Calculated properties

formula; symmetry; case; method; RPBE energy above the lower-energy polymorph in the attempt's report [meV atom⁻¹]
hafnium oxide; Pbcn, no. 60; compare: structure; RPBE against the same structure relaxed again; -1